Ca2Ag3AuGa4 [#115] was studied in r2SCAN, where its ρλ along the worst axis equals 23.5 ×10⁻¹⁶ Ω m².
Within r2SCAN, Nb2AuIn [#139] is found to have a ρλ along the worst axis of 18.8 ×10⁻¹⁶ Ω m².
Within r2SCAN, Ca2Cu3Ga6 [#189] is found to have a ρλ along the worst axis of 31.6 ×10⁻¹⁶ Ω m².
D019 Mg3Al was studied in r2SCAN, where its ρλ along the worst axis equals 10.1 ×10⁻¹⁶ Ω m².
MgIn2Ga4 [Cmmm] was studied in r2SCAN, where its ρλ along the worst axis equals 11.8 ×10⁻¹⁶ Ω m².
Mg5TaIr6 [#71] was studied in r2SCAN, where its ρλ along the worst axis equals 15.7 ×10⁻¹⁶ Ω m².
Within r²SCAN+rVV10, kagome metal CsTi3Bi5 is found to have a ρλ along the worst axis of 463 ×10⁻¹⁶ Ω m².
Within r²SCAN+rVV10, Ba2Se [#164] is found to have a ρλ along the worst axis of 109 ×10⁻¹⁶ Ω m² and a degree of spin polarization of the current of 48 %.
Within r2SCAN, Sc5S2 [#15] is found to have a ρλ along the worst axis of 51.2 ×10⁻¹⁶ Ω m².
Within r2SCAN, BaAu2GaGe [#129] is found to have a ρλ along the worst axis of 25.8 ×10⁻¹⁶ Ω m².
Within r2SCAN, Ta2SeS2 [#11] is found to have a ρλ along the worst axis of 177 ×10⁻¹⁶ Ω m².
Within r2SCAN, Ag7Au2In2 [#12] is found to have a ρλ along the worst axis of 13.3 ×10⁻¹⁶ Ω m².
Sc2W3Ge4 [#14] was studied in r2SCAN, where its ρλ along the worst axis equals 49.5 ×10⁻¹⁶ Ω m².
BaNiCu [#11] was studied in r²SCAN+rVV10, where its ρλ along the worst axis equals 78.6 ×10⁻¹⁶ Ω m².
Within r²SCAN+rVV10, Ag2SiTe3 [Imm2] is found to have a ρλ along the worst axis of 398 ×10⁻¹⁶ Ω m².
Within r2SCAN, Sc4ZnAl3 [#166] is found to have a ρλ along the worst axis of 20.7 ×10⁻¹⁶ Ω m².
Ca5C4S [#8] was studied in r2SCAN, where its ρλ along the worst axis equals 154 ×10⁻¹⁶ Ω m² and its degree of spin polarization of the current equals -14 %.
Within r2SCAN, SrPd5Sn3 [Cmcm] is found to have a ρλ along the worst axis of 27.9 ×10⁻¹⁶ Ω m².
PrZnGa [#194] was studied in r2SCAN, where its ρλ along the worst axis equals 43.4 ×10⁻¹⁶ Ω m².
Within r2SCAN, Pt5SiBi [#123] is found to have a ρλ along the worst axis of 17.8 ×10⁻¹⁶ Ω m².
Within r2SCAN, W2Rh2Pt [C2/c] is found to have a ρλ along the worst axis of 18.3 ×10⁻¹⁶ Ω m².
Within r2SCAN, Ba2MgCuZn2 [#72] is found to have a ρλ along the worst axis of 37.5 ×10⁻¹⁶ Ω m² and a degree of spin polarization of the current of -10 %.
Pr11Ni4In9 [#65] was studied in r2SCAN, where its ρλ along the worst axis equals 63.8 ×10⁻¹⁶ Ω m².
Within r2SCAN, SrMnAl4 [#51] is found to have a ρλ along the worst axis of 28.9 ×10⁻¹⁶ Ω m² and a degree of spin polarization of the current of 13 %.